Sb2GaP2As (Cm) was studied in PET-OMat-S (machine-learned potential), where its compression modulus equals 19 GPa.